First-principles data

K2O2 (Cmce, No. 64), NM calculation; DFT-r2SCAN; volumetric mass density 2.44 g/cm3; E_coh 3.03 eV atom⁻¹; vs measured: K2O2 (Cmce): density 2.4 g/cm³
TiReP (Ima2, No. 46); DFT-r2SCAN; volumetric mass density 10.57 g/cm3; formation energy ΔE_cp relative to the most competing phases -38 meV atom⁻¹; E_coh 6.12 eV atom⁻¹; DOS(E_F) 0.39 per eV per atom